{"compound": "CHC(O)CCHO adsorbed on Ir(100)", "method": "rev-vdW-DF2", "minimum adsorbate–surface C–Ir distance [Å]": 2.02, "minimum adsorbate–surface O–Ir distance [Å]": 2.12, "internal C-H bond length of the adsorbate [Å]": 1.10, "r_max(C–C), adsorbate-internal bonds [Å]": 1.51, "longest carbon-oxygen bond length in the adsorbate [Å]": 1.36}